At the PBE+D3(BJ) level, Al2B2N3P in Imm2 (remark: doubtful: the cell and its end members may not have kept one structure) shows an energy of mixing from AlBN2 and AlBP2 in the Imm2 structure of 65.75 meV/atom.